{"formula": "monoclinic boroethane", "sg": "P2_1/c, No. 14", "xc": "r2SCAN+rVV10", "b-axis electron effective mass [mₑ]": 1.6, "electron effective mass at 12° from the normal to the bc plane [mₑ]": 2.2, "conduction-band effective mass at 12° from the c axis [mₑ]": 2.8}